Computed values

formula; space group; theory; bulk modulus [GPa]
Sc2NiPtSb2; P-4m2; PET-OMAD-S (machine-learned potential); 111
Sc2CuPdAl2; C2/m; SevenNet-0 (machine-learned potential); 105
Sr2ZnSbBi; Pmmn; PET-OMAD-S+D3(BJ) (machine-learned potential); 39
BaMgPF; P4/nmm; PET-OMAD-S (machine-learned potential); 48
ZrTi3Ta4Si4; Amm2; PET-OMAD-S (machine-learned potential); 155
AgBiOSe; P4/nmm; SevenNet-l3i5+D3(BJ) (machine-learned potential); 82
BaHfSe3; P-1; PET-MAD-S 1.6 (machine-learned potential); 31
Rb2SrSnTe4; I-42m; PET-MAD-S 1.6 (machine-learned potential); 16
ordered Ba0.5Ca0.5AuZn; P-3m1; DFT (PBEsol); 52
KAlSe2; C2; DFT (PBEsol); 15
CaLu2AlO; P4/mmm; SevenNet-0 (machine-learned potential); 87
Rb5LiSOTe; P4mm; SevenNet-l3i5 (machine-learned potential); 15
LiYTe2; R-3m; PET-OMAD-S (machine-learned potential); 30
AgInGa4Te3SSe4; Cm; DFT (PBEsol); 36
ScGaCO; P6_3mc; MACE-MPA-0 (machine-learned potential); 168
Ca2Li3; P-3m1; DFT (PBEsol); 14